First-principles data

HSE06 gives YMoB4 (Pbam) a formation energy of -0.7 eV per atom.

r²SCAN predicts that the (111) facet of Cu7Al (Fm-3m) has a surface energy of 1.5 J/m².

r²SCAN predicts that MAX-phase niobium gallium carbide has a shear modulus of 112 GPa and a Young's modulus of 280 GPa.

r2SCAN+rVV10 predicts that X2-scandium oxyorthosilicate (C2/c) has a volume of 12 Å³ per atom.

HSE06 gives Ba4ZrN4 (P-1) a volume of 22 Å³ per atom.

r2SCAN+rVV10 predicts that baryte (barium sulfate) has a net magnetic moment of 0.0 μB per atom.

r²SCAN gives SmIn2Bi (P4/mmm) a density of 8.98 g/cm³, an energy above competing phases of 85 meV/atom and a states at Fermi level of 0.43 per eV per atom.

r2SCAN with independent particles and HSE06's gap, at long wavelengths gives CaY2Ge4O12 (Cmme) a long-wave birefringence by independent particles of 0.018 and a long-wave refractive index by independent particles of 1.77.

r²SCAN gives Mg2Si2As3P (C2) a density of 3.29 g/cm³, an energy above competing phases of 2 meV/atom and a cohesive energy of 3.54 eV/atom.

r2SCAN+DMFT at 600 K with a fixed double counting, paramagnetic, with an assumed rate for phonons gives Zr2Fe2Ni5 (C2/m) (double counting: fixed, bands: r2scan, kelvin: 600) a resistivity at 600 K by DMFT of 101 μΩ cm.

r²SCAN gives LaIr6B4 (P6/mmm) a formation energy of -0.5 eV per atom.

r²SCAN predicts that strontium selenate (I41/a) has a theoretical band gap of 4.6 eV.